{"formula": "Si dangling bond with three N back-bonds plus an added S atom near the interface between SiO2 and Si3N4", "case": "at a depth of 6.8 Å in amorphous Si3N4 from interface 1", "xc": "HISS", "remark": "one site in one model; a metastable level in HSE06; a lower structure may be missing; the passivant also bonds to other atoms; the same calculation in HSE06 missed its lab check", "transition level above valence band of amorphous Si3N4 (-1/-2) [eV]": 4.15, "transition level above valence band of amorphous Si3N4 (-2/-3) [eV]": 3.14}